According to GGA-PBEsol, tetragonal NiCoCaSi2 (space group I-4) has a D(E) averaged from about 0.4 eV below to about 0.4 eV above E_F of 0.599 states/eV per atom, a spin polarization around the Fermi energy of 0.36 %, a highest spin magnetic moment among all atomic sites of 0.260 μ_B and an energy relative to the I-4m2 ordering of -9.182 meV per atom.

According to LDA, monoclinic Al5AgIrY (space group C2/m) has a D(E) averaged from about 0.4 eV below to about 0.4 eV above E_F of 0.345 states/eV per atom.

At the r²SCAN level, CoFe7B4 (space group Amm2) shows a D(E) averaged from about 0.4 eV below to about 0.4 eV above E_F of 0.499 states/eV per atom, a spin polarization around the Fermi energy of -41.52 % and a highest spin magnetic moment among all atomic sites of 2.483 μ_B.

At the r²SCAN level, Hf2TiPd2Ni2Bi4 (space group Pm) (at 8 GPa) shows a D(E) averaged from about 0.4 eV below to about 0.4 eV above E_F of 0.497 states/eV per atom.

At the MGGAC level, trigonal Mo4VS4Se6 (space group P3m1) shows a D(E) averaged from about 0.4 eV below to about 0.4 eV above E_F of 0.495 states/eV per atom, a spin polarization around the Fermi energy of 20.46 % and a highest spin magnetic moment among all atomic sites of 1.262 μ_B.

At the LAK level, trigonal ordered Sn0.5Ge0.5Pb2 (space group P-3m1) (at 1 GPa) shows a D(E) averaged from about 0.4 eV below to about 0.4 eV above E_F of 0.229 states/eV per atom.

According to LAK, TaMoN2 (space group Pmm2) (Pmm2 order with 17% unlike pairs) has a D(E) averaged from about 0.4 eV below to about 0.4 eV above E_F of 0.347 states/eV per atom.

According to r2SCAN+SOC, NpSn3 (space group P4/mmm) has a D(E) averaged from about 0.4 eV below to about 0.4 eV above E_F of 0.692 states/eV per atom, a highest spin magnetic moment among all atomic sites of 3.668 μ_B and a largest single-atom μ_orb (magnitude) of 1.524 μ_B. Experiment gives NpSn3 (Pm-3m) an ordered moment of 0.28 μB (for Np).

At the HSE level, ZrV4Se10 (space group P-3m1) shows a D(E) averaged from about 0.4 eV below to about 0.4 eV above E_F of 0.283 states/eV per atom, a spin polarization around the Fermi energy of 80.29 % and a highest spin magnetic moment among all atomic sites of 1.340 μ_B.

At the r²SCAN level, TiWAl10 (space group P312) shows a D(E) averaged from about 0.4 eV below to about 0.4 eV above E_F of 0.372 states/eV per atom, a spin polarization around the Fermi energy of -22.21 %, a G_H of 77.57 GPa, an E_Hill of 191.5 GPa, an elastic stiffness c11 of 209.2 GPa and an elastic stiffness c12 of 83.90 GPa.

At the HSE06+D3(BJ) level, hexagonal ordered TaW0.5Mo0.5Se4 (space group P-6m2) shows a D(E) averaged from about 0.4 eV below to about 0.4 eV above E_F of 0.267 states/eV per atom.

According to GGA-PBEsol, hexagonal WFeP2 (space group P-6m2) (remark: doubtful: the average over energy may be far from the value at the Fermi level itself, and can even change the other way) has a D(E) averaged from about 0.4 eV below to about 0.4 eV above E_F of 0.601 states/eV per atom.

According to r2SCAN+rVV10, orthorhombic In2Ni5 (space group Cccm) (biaxial ε_∥ = -3%, (001) plane) has a D(E) averaged from about 0.4 eV below to about 0.4 eV above E_F of 0.841 states/eV per atom, a strain energy of 20.13 meV per atom and an average in-plane stress (σ_xx + σ_yy)/2 (tensile > 0) of -8.088 GPa.

According to GGA-PBEsol, HfNi6Ge6 (space group P6/mmm) (+0.75% biaxial strain in the (0001) plane) has a D(E) averaged from about 0.4 eV below to about 0.4 eV above E_F of 0.579 states/eV per atom, a strain energy of 1.349 meV per atom and an average in-plane stress (σ_xx + σ_yy)/2 (tensile > 0) of 2.307 GPa.

According to HSE, RePd12 (space group Im-3) has a D(E) averaged from about 0.4 eV below to about 0.4 eV above E_F of 0.677 states/eV per atom, a G_H of 55.97 GPa, an E_Hill of 150.9 GPa, an elastic stiffness c11 of 245.7 GPa, an elastic stiffness c12 of 126.0 GPa and an elastic stiffness c44 of 53.51 GPa.

At the BLYP level, PbSi7C3Ge5 (space group R3m) shows a D(E) averaged from about 0.4 eV below to about 0.4 eV above E_F of 0.087 states/eV per atom.